Simulation summary

[hybrid DFT (HSE06)] BaPdSn3, (100) film, about 10 Å thick, with Au for the outermost Pd: computed band gap = 0.00 eV
[HISS] ordered InP0.25As0.75(100) surface (Pmn2_1), 6.4 Å thick film: computed band gap = 1.25 eV
[hybrid DFT (HSE06)] LiLa2O3H(010) surface (Immm), 9.3 Å thick film: computed band gap = 2.94 eV
[HSE12] Ga8Sn (I4/mmm): computed band gap = 0.00 eV
[hybrid DFT (HSE06)] Cd2ZnS3(10-10) surface (P6_3mc), 10.4 Å thick film: computed band gap = 2.59 eV
[DFT-PBEsol] RbLi2AcBi2(11-20) surface (P-3m1), 7.3 Å thick film: computed band gap = 0.45 eV
[hybrid DFT (HSE06)] Ba4LaO5(100) surface (I4), 17.1 Å thick film: computed band gap = 0.00 eV
[hybrid DFT (HSE06)] Sc3Mn2PdGe3(010) surface (Amm2), 5.6 Å thick film (remark: not the ground state): computed band gap = 0.00 eV
[DFT (r2SCAN)] TiCr2O6 (P-31m): computed band gap = 0.00 eV
[PBE0@PBE] ordered Al0.5In1.5O3 (Cm): computed band gap = 3.34 eV
[GW (G₀W₀@r²SCAN)] ordered Zr0.75Ti0.25S2 (R-3m), 2D sheet, 3L: computed band gap = 1.74 eV
[r²SCAN+D4] CsK2Br3(010) surface (Immm), 3.4 Å thick film: computed band gap = 5.01 eV
[rev-vdW-DF2] ordered Sc2S2.5Se0.5(010) surface (C2/m), 5.5 Å thick film: computed band gap = 0.51 eV
[vdW-DF3-opt2] HfCu2(11-20) surface (P6/mmm), 6.3 Å thick film: computed band gap = 0.00 eV
[hybrid DFT (HSE06)] Sc5SnBi4(100) surface (I4/m), 9.4 Å thick film: computed band gap = 0.00 eV
[HISS] MoRu6, (001) film, about 12 Å thick ({210} on the underlying cubic axes), with Ni for the outermost Ru: computed band gap = 0.00 eV